{"compound": "monoclinic InAlGaB₂N₅", "space_group": "Cm", "system": "(001) biaxial strain, ε_∥ = -2.4%, ε_⊥ = 0", "method": "r2SCAN meta-GGA", "lowest ω_opt(Γ) (< 0 if imaginary) [cm-1]": 114.3, "average high-frequency dielectric constant": 5.396, "mean long-wavelength refractive index": 2.323}
{"compound": "orthorhombic Co₂ScBSi", "space_group": "Fmm2", "method": "MACE-MPA-0 (machine-learned potential)", "V/N [Å^3/atom]": 11.9}
{"compound": "alpha-tin", "experimental value": "Sn (white, tetragonal, I41/amd): thermal conductivity 63 W/(m K) (293 K)", "method": "DFT (PBEsol)", "Tr(κ_L)/3 at 300 K [W m-1 K-1]": 19.03, "directionally averaged lattice thermal conductivity at 300 K without isotope scattering [W m-1 K-1]": 19.98}
{"compound": "cubic YLa₃O", "space_group": "Pm3̄m", "method": "sX-LDA", "remark": "doubtful", "average DOS within approximately ±0.2 eV of the Fermi level [states/eV per atom]": 0.708}
{"compound": "monoclinic Bi₂HgF₈", "space_group": "C2/m", "method": "r2SCAN meta-GGA", "theoretical lowest direct bandgap [eV]": 3.949}
{"compound": "B19 PtMo", "system": "-0.8% isotropic strain within the (010) plane", "method": "AM05", "V/N [Å^3/atom]": 14.6}
{"compound": "tetragonal Ag₂BaSiSe₄", "space_group": "I4̄2m", "system": "+0.5% isotropic strain within the (001) plane", "method": "DFT-LDA", "strain energy E_s [meV per atom]": 0.355, "average in-plane stress (tensile positive) [GPa]": 0.479}
{"compound": "MoSi2-type Ni₂Ta", "method": "r2SCAN meta-GGA", "average DOS within approximately ±0.4 eV of the Fermi level [states/eV per atom]": 0.423, "highest Γ-point phonon frequency of the simulation cell [cm-1]": 258.0}
{"compound": "cubic Au₃Rh", "space_group": "Pm3̄m", "method": "r2SCAN meta-GGA", "density [g/cm3]": 17.37, "average nearest-neighbor distance ⟨d_NN⟩ [Å]": 2.862, "a-axis lattice constant [Å]": 4.048, "mean separation ⟨d⟩ between gold and its 12 closest neighbors [Å]": 2.862, "mean separation ⟨d⟩ between rhodium and its 12 closest neighbors [Å]": 2.862}
{"compound": "NaSrSb", "space_group": "F-43m", "method": "PET-MAD-S 1.6 (machine-learned potential)", "ΔE_f [eV atom⁻¹]": -0.99}
{"compound": "cubic AlBa", "space_group": "Pm3̄m", "system": "using the BaMg cell parameters", "method": "r2SCAN meta-GGA", "average DOS within approximately ±0.2 eV of the Fermi level [states/eV per atom]": 0.835, "mean magnitude of the group velocity on the Fermi surface [10⁵ m/s]": 5.271}
{"compound": "tetragonal Al₃CoTi₂", "space_group": "P4/mmm", "system": "using the Mn₂CoAl₃ cell parameters", "method": "r2SCAN+SOC", "average DOS within approximately ±0.2 eV of the Fermi level [states/eV per atom]": 0.711}
{"compound": "tetragonal NbCsNa₂O₄", "space_group": "I4̄2m", "system": "-1% isotropic strain within the (001) plane", "method": "r2SCAN meta-GGA", "V/N [Å^3/atom]": 17.7}
{"compound": "rhombohedral AlB₄N₅", "space_group": "R3m", "system": "+1% isotropic strain within the (0001) plane", "method": "r2SCAN meta-GGA", "remark": "without LO-TO splitting", "ω_max(Γ) [cm-1]": 1261}
{"compound": "monoclinic Zn₂Mg₃STe₄", "space_group": "Cm", "method": "HSE06 hybrid DFT", "theoretical bandgap [eV]": 2.61}
{"compound": "cubic Sc₄P₃Se", "space_group": "Pm3̄m", "method": "DFT-LDA", "VRH Poisson's ratio": 0.231, "longitudinal wave velocity of the polycrystalline aggregate [km s⁻¹]": 7.110, "polycrystalline transverse sound velocity [km s⁻¹]": 4.208, "θ_D from elastic constants [K]": 530.6}